Calculations on ZnCr3(SO4)6 (R3, #146) with r2SCAN+U yield a volume of 12.5 Å³ per atom. Calculations on TlPbO(AsO4) (C2/c, #15) with r²SCAN yield an unsigned quadrupole coupling constant (QCC) of As of 22.0 MHz and an As NQR frequency ν_NQR (highest line) of 12.3 MHz. Calculations on LaCu4Sb3 (P4/mmm, #123) with r²SCAN yield a density of states at the Fermi energy of 0.19 per eV per atom. Calculations on Ti3V2Sb(PO4)6 (R3, #146) with r2SCAN+U yield a pressure coefficient of the band gap dE_g/dP of -20.2 meV/GPa, a theoretical change in band gap per unit volumetric strain of 2.13 eV, a theoretical V(∂Eg^dir/∂V) of 2.13 eV, a fractional change in magnetic moment per fractional change in volume of 0.09 and a bulk modulus (K) of 106 GPa. Calculations on cubic perovskite CsYbF3 with r²SCAN yield a bulk modulus K of 55 GPa. Calculations on melilite-type Pb2ZnSi2O7 with r2SCAN shifted to the HSE06 gap yield a long-wavelength index of refraction of 1.92, a high-frequency dielectric constant ε∞ of 3.67, a n(589 nm) of 1.96, an optical anisotropy Δn in the long-wavelength limit of 0.029, an optical birefringence at 589 nm of 0.031 and a νd of 32. With r²SCAN, we obtain for BaIn2O4 (Fd-3m, #227) a modulus of rigidity of 24.5 GPa, an E-modulus of 69.0 GPa, a Poisson ratio of 0.41, a ρ of 6.36 g/cm3, a bulk modulus (K) of 121 GPa and a universal anisotropy factor AU of 3.1. Calculations on C12H22Se2Si2 (P-1, #2) with r2SCAN+rVV10 yield a splitting of the top two valence bands of 0.05 eV. With r²SCAN, we obtain for MnNi2AuN (P4/mmm) a dNN(Ni–N) of 1.92 Å, a dNN(Mn–N) of 1.96 Å and a dNN(Mn–Au) of 2.72 Å. Calculations on smithsonite (ZnCO3) (R-3c, #167) with r²SCAN yield a 3d-projected electron count per Zn site in the occupied bands of 10, a barycentre of the filled part of the Zn 3d band referenced to the valence band edge Ev of -4.35 eV, a 2p-projected electron count per C site in the occupied bands of 1.4, a barycentre of the filled part of the C 2p band referenced to the valence band edge Ev of -6.63 eV, a 2p-projected electron count per O site in the occupied bands of 4.9 and a barycentre of the filled part of the O 2p band referenced to the valence band edge Ev of -3.87 eV. Calculations on Y2Ir3Cu (R-3m, #166) with r²SCAN yield a stiffness coefficient c11 of 297 GPa, a stiffness coefficient c12 of 145 GPa, a stiffness coefficient c13 of 119 GPa, a stiffness coefficient c33 of 286 GPa, a stiffness coefficient c44 of 57.2 GPa and a stiffness coefficient c14 of 11.0 GPa. Calculations on Cs2CaI3Br (Immm, #71) with r2SCAN+rVV10 yield a dNN(Ca–Br) of 2.82 Å, a dNN(Ca–I) of 3.02 Å and a dNN(Cs–I) of 3.78 Å.